Computed values

- NiPSe in Pbca: r2SCAN meta-GGA (remark: the magnetic order is undecided) magnetic moment 0.0 μB per atom
- Hf5Nb2C6O2 in R-3m, #166: r2SCAN meta-GGA magnetic moment 0.0 μB per atom
- intermetallic LiTb4Ni in F-43m, #216, (311) face, spin-unpolarized: r2SCAN meta-GGA surface energy 1.1 J/m²
- ε-Cu3Sn in Pmmn, #59, (001) face: r2SCAN+rVV10 surface energy 1.1 J/m²
- TcSn16Ge8Si7 in P-4, #81: r2SCAN meta-GGA volume 28 Å³ per atom
- Al2TiO5 (aluminum titanium oxide) in P2/m, #10, temperature: 1300, phases: crystal: r2SCAN meta-GGA volume of the crystal at 1300 K, by ab initio dynamics 10.60 Å³ per atom
- Y3Ga4IrO12 (yttrium gallium iridium oxide) in Ia-3, #206: r2SCAN meta-GGA formation energy -2.6 eV per atom
- AuGaSe2 (gold gallium selenide) in I-42d, #122: r2SCAN+rVV10 volume 24 Å³ per atom
- BaSrSc8Ru6Sb2 in P4mm, #99: r2SCAN meta-GGA bulk modulus 69 GPa
- LaNdO3 (lanthanum neodymium oxide) in R3c, #161: r2SCAN meta-GGA (remark: 4f levels left out) calculated band gap 4.3 eV
- intermetallic Ti12Co14Al33 in P4/mmm, #123: r2SCAN meta-GGA density 4.69 g/cm³, energy above competing phases 22 meV/atom, states at Fermi level 0.44 per eV per atom
- Ba3Cu2ScInO5Te2 in Cmcm, #63, (151) face: r2SCAN meta-GGA work function 3.3 eV
- YSc3C3 (yttrium scandium carbide) in R3c, #161: r2SCAN meta-GGA formation energy -0.5 eV per atom
- Ni5Zn3Ga2 in R-3m: r2SCAN meta-GGA bulk modulus 173 GPa
- intermetallic TiPt2Cd in Pmmn, #59, (001) face: r2SCAN meta-GGA (remark: on (001), next to Pt and Ti) energy of H2's fragments side by side in r2SCAN -0.32 eV
- CaLu2ZrS6 in C2/m: r2SCAN meta-GGA calculated least direct gap 2.28 eV
- TbRu2P (terbium ruthenium phosphide) in Pnma, #62, (011) face: r2SCAN meta-GGA surface energy 1.7 J/m²
- CsRuIr2As3 in F222, (001) surface: r2SCAN meta-GGA surface energy 0.2 J/m²
- Gd2TiO5 (gadolinium titanium oxide) in C2/c, #15, (310) face: band alignment (HSE06, as a correction to r2SCAN) (remark: the crystal distorts in a learned potential) barrier for electrons from GaAs by HSE06 1.84 eV, barrier for holes from GaAs by HSE06 1.45 eV, limiting barrier from GaAs by HSE06 at the most stable face 1.45 eV
- Ba5BiMo4O8F21 in P1, #1: r2SCAN meta-GGA shear modulus 21 GPa, Young's modulus 52 GPa
- La2Lu3YMoSb2 in P-6m2, #187: r2SCAN meta-GGA magnetic moment 0.0 μB per atom
- Ca2Y4NiGaGe4 in P2_1/m, #11: r2SCAN meta-GGA magnetic moment 0.1 μB per atom
- Hf7TaC8 (hafnium tantalum carbide) in Fm-3m, #225: r2SCAN meta-GGA density 12.90 g/cm³, energy above competing phases -1 meV/atom, cohesive energy 8.15 eV/atom, states at Fermi level 0.14 per eV per atom
- NiPtZn2 in P4/mmm, (101) surface, no spin: r2SCAN meta-GGA surface energy 1.7 J/m²